Calculated properties

[HSE06] ZnGeTeO6 (P312): E_f = -1.31 eV/atom
[r2SCAN] Mn3WN4 (Pmn2_1): max. atomic moment = 3.74 Bohr magnetons, J_s = 0.00 T, energetic preference for ferromagnetism over the lowest-lying alternative ordering = -276 meV per magnetic atom
[r2SCAN] Sc2BiSb (P4/mmm): modulus of elasticity in shear = 39 GPa, Young's modulus = 97 GPa
[HSE06] HfZr2O6 (Pbca): calculated smallest direct band-gap energy E_g,dir = 5.26 eV